Relaxed structures from a DFT study of HI adsorbed on Ni/Si-terminated NiSi(111) precovered with 13.0 O per nm²

They can include metastable forms and reference structures, such as a clean host or a free molecule. Learned potentials proposed many of the starting structures, and made any amorphous part.

A slab (HINi42O15Si48), relaxed in rev-vdW-DF2 with the first 51 atoms held:
107
Lattice="12.2077 0 0 -3.6401 9.4845 0 0 0 25" pbc="T T F"
Si 10.925 0.632 6
Si 5.643 3.794 6
Si 0.36 6.955 6
Ni 10.224 2.833 6.214
Ni 4.942 5.995 6.214
Ni -0.341 9.156 6.214
Si 5.426 0.475 6.349
Si 0.144 3.637 6.349
Si 7.069 6.798 6.349
Si 1.746 1.488 6.425
Si 8.671 4.65 6.425
Si 3.389 7.811 6.425
Ni 3.874 2.291 6.56
Ni -1.409 5.453 6.56
Ni 5.516 8.614 6.56
Si 8.455 1.331 6.774
Si 3.172 4.492 6.774
Si -2.11 7.654 6.774
Ni 6.365 2.25 7.511
Ni 1.083 5.412 7.511
Ni 8.008 8.573 7.511
Ni -0.119 1.743 7.78
Ni 6.806 4.905 7.78
Ni 1.523 8.066 7.78
Si 9.998 2.662 8.517
Si 4.716 5.824 8.517
Si -0.567 8.985 8.517
Ni 2.372 1.702 8.731
Ni 9.297 4.863 8.731
Ni 4.015 8.025 8.731
Si 6.102 0.357 8.942
Si 4.499 2.505 8.866
Si 0.82 3.518 8.942
Si -0.783 5.667 8.866
Si 7.745 6.68 8.942
Si 6.142 8.828 8.866
Ni 8.229 1.16 9.077
Ni 2.947 4.321 9.077
Ni -2.336 7.483 9.077
Si 0.603 0.2 9.291
Si 7.528 3.361 9.291
Si 2.246 6.522 9.291
Ni 10.721 1.119 10.028
Ni 5.438 4.28 10.028
Ni 0.156 7.441 10.028
Ni 4.236 0.612 10.296
Ni -1.046 3.773 10.296
Ni 5.879 6.934 10.296
Si 2.147 1.531 11.033
Si 9.072 4.692 11.033
Si 3.789 7.854 11.033
Ni 6.735 0.529 11.193
Ni 8.376 6.844 11.234
Si 5.266 2.361 11.291
Si 3.584 4.572 11.44
Si -1.732 7.658 11.434
Si 6.848 8.562 11.448
Si 8.791 1.378 11.488
Ni 7.347 3.15 11.515
Ni 1.441 3.743 11.489
Si -0.093 5.481 11.45
Ni 2.059 6.332 11.533
Ni -3.249 9.471 11.618
Si 6.646 5.42 11.799
Si -0.297 2.323 11.908
Si 1.311 8.948 12.115
Ni 9.805 3.183 12.49
Ni -0.914 9.461 12.495
Ni 3.442 2.497 12.556
Ni 4.5 6.37 12.561
Ni 10.529 0.762 12.806
Ni -1.981 5.772 12.844
Ni 5.329 4.053 12.896
Ni 0.171 7.19 12.876
Ni 4.885 8.839 12.857
Ni 5.558 1.523 13.362
Si 2.416 6.714 13.698
Si 1.673 3.888 13.805
Si 8.153 5.719 13.769
Si 0.74 0.056 13.933
Ni -0.799 2.416 14.131
Si 3.123 9.414 14.314
Ni 0.614 9.2 14.379
O 2.482 2.606 14.46
O 7.326 6.926 14.494
Si 9.308 0.534 14.643
O 2.645 5.201 14.579
Si 5.748 7.391 14.633
Si 9.172 3.328 14.703
O 0.325 4.168 14.715
O 7.85 4.336 14.671
Si 4.436 4.922 14.757
Si -1.052 5.12 14.846
Si -0.951 7.701 14.751
O 2.626 7.877 14.866
O -2.484 8.256 14.907
O 0.304 1.204 14.961
Si 4.041 2.172 15.008
O 8.809 1.885 15.444
O 4.983 6.234 15.572
O 5.908 8.741 15.657
O 4.478 3.605 15.755
O 10.213 4.1 15.75
O -0.733 6.44 15.802
O 3.931 0.855 15.926
I 6.449 0.504 17.348
H 8.008 0.282 17.814

A slab (HINi42O15Si48), relaxed in rev-vdW-DF2 with the first 51 atoms held:
107
Lattice="12.2077 0 0 -3.6401 9.4845 0 0 0 25" pbc="T T F"
Si 10.925 0.632 6
Si 5.643 3.794 6
Si 0.36 6.955 6
Ni 10.224 2.833 6.214
Ni 4.942 5.995 6.214
Ni -0.341 9.156 6.214
Si 5.426 0.475 6.349
Si 0.144 3.637 6.349
Si 7.069 6.798 6.349
Si 1.746 1.488 6.425
Si 8.671 4.65 6.425
Si 3.389 7.811 6.425
Ni 3.874 2.291 6.56
Ni -1.409 5.453 6.56
Ni 5.516 8.614 6.56
Si 8.455 1.331 6.774
Si 3.172 4.492 6.774
Si -2.11 7.654 6.774
Ni 6.365 2.25 7.511
Ni 1.083 5.412 7.511
Ni 8.008 8.573 7.511
Ni -0.119 1.743 7.78
Ni 6.806 4.905 7.78
Ni 1.523 8.066 7.78
Si 9.998 2.662 8.517
Si 4.716 5.824 8.517
Si -0.567 8.985 8.517
Ni 2.372 1.702 8.731
Ni 9.297 4.863 8.731
Ni 4.015 8.025 8.731
Si 6.102 0.357 8.942
Si 4.499 2.505 8.866
Si 0.82 3.518 8.942
Si -0.783 5.667 8.866
Si 7.745 6.68 8.942
Si 6.142 8.828 8.866
Ni 8.229 1.16 9.077
Ni 2.947 4.321 9.077
Ni -2.336 7.483 9.077
Si 0.603 0.2 9.291
Si 7.528 3.361 9.291
Si 2.246 6.522 9.291
Ni 10.721 1.119 10.028
Ni 5.438 4.28 10.028
Ni 0.156 7.441 10.028
Ni 4.236 0.612 10.296
Ni -1.046 3.773 10.296
Ni 5.879 6.934 10.296
Si 2.147 1.531 11.033
Si 9.072 4.692 11.033
Si 3.789 7.854 11.033
Ni 6.667 0.556 11.191
Ni 1.468 3.715 11.257
Si 8.8 1.313 11.429
Si 0.052 5.546 11.402
Si -1.761 7.678 11.351
Ni 0.361 0.008 11.5
Ni 7.336 3.221 11.486
Si 5.235 2.309 11.562
Si 3.648 4.568 11.562
Ni 2.106 6.318 11.576
Ni 8.301 6.899 11.649
Si 6.766 8.704 11.583
Si -0.285 2.183 11.677
Si 1.354 8.533 11.774
Si 6.6 5.414 11.911
Ni 9.803 3 12.494
Ni -1.818 5.565 12.542
Ni 4.623 6.384 12.514
Ni -0.74 9.312 12.524
Ni 3.245 2.693 12.729
Ni 4.848 8.966 12.747
Ni 5.508 3.896 13.2
Ni 7.376 1.702 13.374
Ni -0.509 1.642 13.727
Si 1.207 3.355 13.669
Si -0.947 7.328 13.686
Ni 0.453 5.474 13.808
Ni 1.174 7.817 13.812
Ni -2.943 9.015 13.838
Si 8.472 6.686 13.977
Si -1.165 4.008 14.066
O 3.308 1.372 14.186
Si 6.248 0.072 14.363
O 7.588 7.974 14.623
Si 6.116 8.752 14.571
Si 9.453 2.279 14.713
Si 4.132 6.963 14.656
O -2.271 7.237 14.743
Si 7.076 4.07 14.825
O 8.17 5.293 14.767
O 2.781 7.957 14.937
Si 1.762 0.962 14.991
O 10.041 0.8 15.228
O 1.217 2.54 15.17
O 7.917 2.661 15.253
Si 4.664 4.234 15.322
O 10.393 3.443 15.505
O 3.721 5.581 15.511
O 5.239 7.795 15.594
O 5.466 0.739 15.706
Si 4.015 1.439 15.734
O 6.117 4.455 16.112
O 3.984 2.993 16.179
O 2.715 0.634 16.36
I 0.84 5.807 16.434
H -0.761 5.732 16.804

A slab (Ni42O15Si48), relaxed in rev-vdW-DF2 with the first 51 atoms held:
105
Lattice="12.2077 0 0 -3.6401 9.4845 0 0 0 25" pbc="T T F"
Si 10.925 0.632 6
Si 5.643 3.794 6
Si 0.36 6.955 6
Ni 10.224 2.833 6.214
Ni 4.942 5.995 6.214
Ni -0.341 9.156 6.214
Si 5.426 0.475 6.349
Si 0.144 3.637 6.349
Si 7.069 6.798 6.349
Si 1.746 1.488 6.425
Si 8.671 4.65 6.425
Si 3.389 7.811 6.425
Ni 3.874 2.291 6.56
Ni -1.409 5.453 6.56
Ni 5.516 8.614 6.56
Si 8.455 1.331 6.774
Si 3.172 4.492 6.774
Si -2.11 7.654 6.774
Ni 6.365 2.25 7.511
Ni 1.083 5.412 7.511
Ni 8.008 8.573 7.511
Ni -0.119 1.743 7.78
Ni 6.806 4.905 7.78
Ni 1.523 8.066 7.78
Si 9.998 2.662 8.517
Si 4.716 5.824 8.517
Si -0.567 8.985 8.517
Ni 2.372 1.702 8.731
Ni 9.297 4.863 8.731
Ni 4.015 8.025 8.731
Si 6.102 0.357 8.942
Si 4.499 2.505 8.866
Si 0.82 3.518 8.942
Si -0.783 5.667 8.866
Si 7.745 6.68 8.942
Si 6.142 8.828 8.866
Ni 8.229 1.16 9.077
Ni 2.947 4.321 9.077
Ni -2.336 7.483 9.077
Si 0.603 0.2 9.291
Si 7.528 3.361 9.291
Si 2.246 6.522 9.291
Ni 10.721 1.119 10.028
Ni 5.438 4.28 10.028
Ni 0.156 7.441 10.028
Ni 4.236 0.612 10.296
Ni -1.046 3.773 10.296
Ni 5.879 6.934 10.296
Si 2.147 1.531 11.033
Si 9.072 4.692 11.033
Si 3.789 7.854 11.033
Ni 6.733 0.526 11.24
Ni 8.38 6.838 11.236
Si 5.247 2.363 11.294
Si 3.572 4.579 11.437
Si -1.733 7.66 11.445
Si 6.892 8.576 11.419
Si 8.806 1.388 11.466
Ni 7.338 3.15 11.517
Ni 1.433 3.751 11.496
Si -0.101 5.481 11.454
Ni 2.048 6.359 11.542
Ni 0.407 0 11.627
Si 6.641 5.422 11.805
Si -0.304 2.336 11.922
Si 1.281 8.872 12.052
Ni 9.788 3.185 12.496
Ni -0.906 9.466 12.504
Ni 3.416 2.519 12.565
Ni 4.495 6.357 12.553
Ni 10.534 0.771 12.814
Ni -1.994 5.768 12.844
Ni 4.97 8.8 12.766
Ni 5.315 4.061 12.899
Ni 0.148 7.158 12.918
Ni 5.526 1.597 13.371
Si 2.374 6.719 13.722
Si 1.655 3.897 13.824
Si 8.155 5.759 13.782
Si 0.745 0.072 13.945
Si 3.146 9.399 13.959
Ni -0.821 2.434 14.141
Ni 0.64 9.196 14.357
O 2.47 2.619 14.474
O 7.328 6.967 14.503
Si 9.231 0.551 14.615
O 2.633 5.218 14.596
Si 5.738 7.4 14.619
Si 9.12 3.334 14.701
O 0.308 4.178 14.732
O 7.824 4.375 14.669
Si 4.428 4.915 14.766
Si -0.935 7.719 14.797
O 2.695 7.96 14.784
Si -1.079 5.12 14.856
O -2.465 8.284 14.927
O 0.287 1.22 14.963
Si 4.028 2.177 15.039
O 8.699 1.892 15.41
O 4.981 6.237 15.553
O 5.817 8.758 15.622
O 10.187 4.078 15.742
O 4.457 3.613 15.779
O -0.768 6.434 15.825
O 3.935 0.826 15.892
